Computed values

compound & space group & system & theory & result \\
\hline
C$_{3}$H$_{7}$SbO$_{2}$ & P$\bar{1}$ & - & HSE06+D3 & calculated direct gap E$_{g}$,dir 4.955 eV \\
In$_{2}$PbO$_{4}$ & Fd$\bar{3}$m & cell parameters taken from CaIn$_{2}$O$_{4}$ & BEEF-vdW & calculated direct gap E$_{g}$,dir 2.362 eV \\
ordered Mg$_{0.5}$Zn$_{1.5}$PbTe$_{3}$ & P3m1 & cell parameters taken from MgHg$_{2}$Zn$_{3}$Te$_{6}$ & HSE12s & calculated direct gap E$_{g}$,dir 1.268 eV \\
C$_{16}$H$_{30}$Si$_{2}$ & P$\bar{1}$ & at 1.5 GPa & sX-LDA & calculated direct gap E$_{g}$,dir 4.409 eV \\
TaAgO$_{3}$ & C2/m & at 6 GPa & M08-SO & calculated direct gap E$_{g}$,dir 6.523 eV \\
ZnCd$_{6}$Te$_{7}$ & R3m & - & HSE06 & calculated direct gap E$_{g}$,dir 1.507 eV \\
MgZn3Se3Te & Imm2 & - & GW (G0W0 from r²SCAN) & calculated direct gap E$_{g}$,dir 2.244 eV \\
Cs2BaCd2Se4 & C2/m & on the lattice of Cs2BaCd2Te4 & HSE06 & calculated direct gap E$_{g}$,dir 2.292 eV \\
Zn$_{4}$PbSe$_{5}$ & I$\bar{4}$m2 & - & PBEsol & calculated direct gap E$_{g}$,dir 1.129 eV \\
ZnPbMg$_{2}$Te$_{4}$ & Pm & under uniaxial strain of +1% in the [100] direction & GW (G0W0 from PBEsol) & calculated direct gap E$_{g}$,dir 2.030 eV; median optical transition energy E$_{med}$ 4.768 eV \\
Cu4ZrSnS6 & Cm & - & GW (G0W0 from r²SCAN) & calculated direct gap E$_{g}$,dir 0.481 eV \\
Li$_{4}$HF$_{3}$ & Pm$\bar{3}$m & under uniaxial strain of -1.5% in the [111] direction & TPSSh & calculated direct gap E$_{g}$,dir 8.403 eV \\